DFT results

* F-covered amorphous Al2O3 (7.2 F atoms/nm²), reaction Al* + 3 F* + 3 HBr(g) → Al vacancy + AlBr3(g) + 3 HF(g) at a top Al atom (originally bonded to 2 O and 2 F), surface area of 1.11 nm² per cell: r²SCAN+rVV10 (remark: this method missed its lab check on which materials etch; one patch of a glass that a learned potential made; the surface is metastable, as it has a lower form) total reaction energy per atom removed 3.99 eV
* α-AlF3(01-12) at its fivefold site, reaction Al* + 3 F* + 3 SiI4(g) → Al vacancy + AlI3(g) + 3 SiFI3(g) at a top Al atom (originally bonded to 5 F), 1.92 nm² cell: r²SCAN+rVV10 (remark: this method missed its lab check on which materials etch) total reaction energy per atom removed 4.94 eV
* (100)-oriented β-ZrF4 surface, reaction Zr* + 4 F* + 4 SiBr4(g) → Zr vacancy + ZrBr4(g) + 4 SiFBr3(g) at a top Zr atom (originally bonded to 6 F), surface area of 1.54 nm² per cell: HSE06-D3(BJ)//r²SCAN+rVV10 (remark: r2SCAN+rVV10 missed its lab check on which materials etch) total reaction energy per atom removed 1.89 eV
* amorphous HfO2 with 6.7 F per nm², reaction Hf* + 4 F* + 4 Al(CH3)3(g) → Hf vacancy + Hf(CH3)4(g) + 4 AlF(CH3)2(g) at a top Hf atom (originally bonded to 5 F and 1 O), 1.19 nm² cell: ωB97M-V//r²SCAN+rVV10 (remark: r2SCAN+rVV10 missed its lab check on which materials etch; one patch of a glass that a learned potential made; the surface is metastable, as it has a lower form) total reaction energy per atom removed 5.61 eV